Calculated properties

The (100) surface plane of tungsten monophosphide (WP) (I41md, #109) (4.8 Å film) was studied in PET-OMat-S (machine-learned potential), where its surface energy per unit area equals 2.28 J/m².

The (11-20) surface plane of CuPt-ordered InP0.5As0.5 (6.3 Å film) was studied in PBE (remark: doubtful: it includes the strain energy of another functional's geometry), where its surface energy per unit area equals 0.53 J/m².

Within PET-MAD-S 1.6 (machine-learned potential), the (010) surface plane of ordered TaAs0.5P0.5 (Imm2, #44) (10.2 Å film) is found to have a surface energy per unit area of 2.70 J/m².

Within rev-vdW-DF2, the (11-20) surface plane of hexagonal molybdenum monophosphide (4.9 Å film) (remark: doubtful: it includes the strain energy of another functional's geometry) is found to have a surface energy per unit area of 2.53 J/m².

Within PET-MAD-S 1.6 (machine-learned potential), the (100) surface plane of body-centered tetragonal zinc monoxide (5.5 Å film) is found to have a surface energy per unit area of 0.70 J/m².

The (10-10) surface plane of 6H-zinc(II) sulfide (7.7 Å film) was studied in LDA (remark: doubtful: it includes the strain energy of another functional's geometry), where its surface energy per unit area equals 1.00 J/m².

The (100) surface plane of BAl2P2As (Imm2, #44) (9.2 Å film) was studied in PBEsol, where its surface energy per unit area equals 0.95 J/m².

The (11-20) surface plane of Sn2CGe (R3m, #160) (7.8 Å film) was studied in LDA, where its surface energy per unit area equals 0.78 J/m².

The (010) surface plane of NiPdCoFe3 (Amm2, #38) (3.6 Å film) was studied in LDA, where its surface energy per unit area equals 2.70 J/m².

The (10-10) surface of Co2NiSi6 (P-3m1) (13.2 Å film) was studied in PBEsol (remark: doubtful: it includes the strain energy of another functional's geometry), where its surface energy per unit area equals 2.12 J/m².

Within SevenNet-l3i5 (machine-learned potential), the (100) surface plane of CdCaF4 (C2/m, #12) (12.5 Å film) is found to have a surface energy per unit area of 0.37 J/m².

The (100) surface plane of NiHfGeSi (Pmn21, #31) (5.8 Å film) was studied in MACE-MPA-0 (machine-learned potential), where its surface energy per unit area equals 1.36 J/m².